Simulation summary

With DFT-PBEsol, we obtain for Ti$_{2}$CrAg in P4/mmm a Θ$_{D}$ (elastic) of 298.8 K.
Calculations on Ni$_{9}$AuSi$_{2}$ in P4/mmm with SevenNet-l3i5 (machine-learned potential) yield a lowest zone-centre optic mode frequency (negative when imaginary) of 71.46 cm^-1.
With hybrid DFT (HSE06), we obtain for Li$_{2}$TlCl$_{5}$ in I4mm a volumetric mass density of 2.087 g/cm^3, an average nearest-neighbor distance of 2.455 Å, a lattice parameter a of 6.971 Å and a mean distance d$_{avg}$ of the 10 nearest atoms from the Li site of 3.623 Å.
With hybrid DFT (HSE06), we obtain for ordered Hg$_{0.2}$Mg$_{0.8}$S in I$\bar{4}$ (+1.5% uniaxial deformation along [110]) a c of 5.660 Å, a volumetric mass density of 3.262 g/cm^3, an average nearest-neighbor distance of 2.461 Å, a shortest Hg–X distance (X in the first shell) of 2.570 Å, a d$_{max}$ from Hg to its first coordination shell of 2.571 Å and a mean lateral strain ε$_{lat}$ of -0.559 %.
Calculations on zinc-blende titanium(III) nitride with DFT (r2SCAN) yield a volumetric mass density of 4.267 g/cm^3, an average nearest-neighbor distance of 1.985 Å, a lattice parameter a of 4.584 Å and a minimum nearest-neighbour distance for Ti of 1.985 Å. As measured, TiN (cubic, Fm-3m) has a density of 5.4 g/cm³ (293 K).
Calculations on In3Ga2AlP6 in Pm (+2.25% shear strain between [010] and [100]) with rSCAN yield a harmonic mean of the directional hole effective masses of 0.252 m_0.
With DFT (r2SCAN), we obtain for InGa$_{2}$NAsP in Pm (in the InAl$_{2}$NAsP lattice) (remark: doubtful: the result may have an error that comes from the set-up or the analysis) a mean first-shell distance ⟨R⟩ for the Ga site of 2.282 Å.
With PET-OMAD-S (machine-learned potential), we obtain for Cd$_{2}$SnS$_{3}$ in Immm a Θ$_{D}$ (elastic) of 271.8 K.
Calculations on ordered Mg$_{0.5}$Zn$_{0.5}$Se in I$\bar{4}$2d with DFT-PBEsol yield a lattice parameter a of 5.806 Å, a c of 11.51 Å, a volumetric mass density of 4.240 g/cm^3 and an average nearest-neighbor distance of 2.479 Å.
Calculations on ordered Li$_{2}$PdGa$_{0.5}$Al$_{0.5}$ in P$\bar{6}$m2 with mBEEF yield a density of states within about 0.2 eV of the Fermi energy of 0.393 states/eV per atom.
With SevenNet-0 (machine-learned potential), we obtain for Ta$_{2}$GaC in R$\bar{3}$m a bulk modulus K of 174 GPa.
With DFT (r2SCAN), we obtain for Co2NiRuAl4 in Pmm2 a bulk modulus K of 193 GPa.
Calculations on La$_{2}$Ir$_{3}$CuTl$_{4}$ in P$\bar{4}$m2 with DFT (r2SCAN) yield a mean atomic volume of 22.9 Å3/atom.
With DFT-PBEsol, we obtain for InAlSe2 in I-42d (at 1 GPa) an electron effective mass m* of 0.29 m_0.
Calculations on In2Ga3As3Sb2 in R3m (+1.5% uniaxial strain along [0001]) with optPBE-vdW yield an energy difference ΔE with respect to the unstrained lattice of 1.638 meV per atom and a uniaxial stress σ (positive in tension) of 1.248 GPa.
With revTPSS, we obtain for Ba$_{2}$SrScO$_{6}$ in Fm$\bar{3}$m (remark: doubtful: it includes the strain energy of another functional's geometry) a ΔE$_{f}$ of -2.23 eV/atom.